First-principles data

Compound  Space group  System  Functional  Remark  Result
gallium(III) nitride  -  Zn$_{\mathrm{Ga}}$–Mg$_{\mathrm{Ga}}$ pair, charge 0, spin 1, about Cs symmetry, nucleus: Ga with 4 N at 1.94 to 1.95 Å, 4.91 Å from the atom with the most spin, mean of 2 alike  PBEsol on HSE06 geometries  probably depends on the cell's size; not a gapped ground state in this method; the sign means little, as η is near 1  ⁶⁹Ga quadrupole coupling constant 1.88 MHz
β-Ga2O3  C2/m  As on Ga's site, charge +1, spin 1/2, on the Ga site with 4 O at a mean 1.84 Å, about Cs symmetry, nucleus: Ga with 6 O at 1.93 to 2.07 Å, 3.35 Å from the atom with the most spin, mean of 2 alike  DD-PBE0 on HSE06 geometries  this charge is never the stable one  ⁶⁹Ga quadrupole coupling constant 11.2 MHz; local spin population from Voronoi analysis 0.004 electrons